Calculated properties

With PBEsol, we obtain for TaNb3Ru12 (space group Im-3m) a formation energy of -0.1 eV/atom.
Calculations on a (010) slab of Mg3In2Ga (space group Cmmm) (13.6 Å film) with HSEsol (remark: doubtful: it includes the strain energy of another functional's geometry) yield a surface energy of 0.7 J/m2.
Calculations on a (0001) slab of AuCu2Sn4 (space group R-3m) (8.9 Å film) with PET-OMat-S (machine-learned potential) yield a surface energy of 0.6 J/m2.
With PBEsol, we obtain for the (10-10) surface of Au3CuIn2Sn6 (space group P-3m1) (7.6 Å film) a surface energy of 0.5 J/m2.
Calculations on a (100) slab of In4AlSb5 (space group I-4m2) (9.1 Å film) with r2SCAN yield an ionization energy of 4.8 eV.
With MS-B86bl, we obtain for VRh (space group P4/mmm) a formation energy of -0.4 eV/atom.
With HSE06, we obtain for Ag3SiTe4 (space group Pmn2_1) (remark: doubtful: it includes the strain energy of another functional's geometry) a formation energy of -0.1 eV/atom.
Calculations on an Ir_Pt center in RhPtSi (space group F-43m) (1 in 8) with LDA yield a density of states within about 0.4 eV of the Fermi level of 0.357 states/eV per atom.
With r2SCAN, we obtain for a Cu_In^× center in NbCuIn2 (space group P4/mmm) (32-atom cell) a density of states within about 0.4 eV of the Fermi level of 0.300 states/eV per atom.
With PBEsol, we obtain for SrRhGa3 (space group I4mm) a bulk modulus of 74 GPa.
With SCAN+rVV10, we obtain for a V_P^× center (site 2 of 4) in Al6P4AsSb (space group Pm) (48-atom cell) a calculated widest gap near the Fermi level of 0.422 eV and a calculated gap between filled and empty levels of 0.422 eV.
Calculations on a Ta_Al^× center (site 1 of 2) in Al2TaNbO8 (space group C2) (24-atom cell) with HSE06 (remark: doubtful: the moment doesn't fit the electron count, so bands are partly filled on this k-mesh) yield a calculated widest gap near the Fermi level of 3.014 eV, a calculated gap between filled and empty levels of 0.000 eV, a net spin moment of the cell of 1 μB and a largest spin moment on one atom of 0.788 μB.